Calculated properties

Within r²SCAN+U, RbAgFeF6 (rubidium silver iron fluoride) [Cccm, orthorhombic] is found to have a volume of 16.2 Å³/atom.
The (0001) surface of (NH4)3Ta3Cl10 [R-3m] was studied in r²SCAN, where its surface energy equals 0.12 J/m2.
Within r²SCAN, InSi6 (indium silicide) [Cmmm, orthorhombic] is found to have a volume of 21.1 Å³/atom.
Li5Fe3O8 [C2] was studied in r²SCAN+U, where its shear modulus equals 78 GPa and its Young's modulus equals 190 GPa.